DFT results

r²SCAN+rVV10 run on KZrSe2F in P2_1/m finished: EFG V_zz (K) = 1.14 ×10²¹ V/m², asymmetry parameter of the electric field gradient at K = 0.13, K quadrupolar coupling magnitude = 1.67 MHz, highest zero-field quadrupole resonance frequency of the K nuclei = 0.836 MHz, EFG V_zz (Zr) = -6.01 ×10²¹ V/m², asymmetry parameter of the electric field gradient at Zr = 0.07